Formula & Case & Theory & Remark & Log10 of the uptake rate on Ru(0001) over that on HfO2 (150 °C) & Log10 of the uptake rate on Ru(0001) over that on HfO2 (250 °C) & Log10 of the uptake rate on Ru(0001) over that on HfO2 (350 °C) \\
\hline
clean Ru(0001) vs. amorphous HfO$_2$ with 6.7 OH/nm² & initial uptake of (cyclopentadienyl)tris(dimethylamido)hafnium with no inhibitor, precursor supplied at 10 Pa & transition-state theory on optB88-vdW//r2SCAN+rVV10 (no better than guessing on published processes) & r2SCAN+rVV10 missed its lab check on sticking probabilities; first steps on ideal surfaces, not a film's selectivity; one patch of a glass that a learned potential made; this approach missed its lab check on selectivity; uptake on Ru(0001) may be too high & 0.0 & 0.0 & 0.0 \\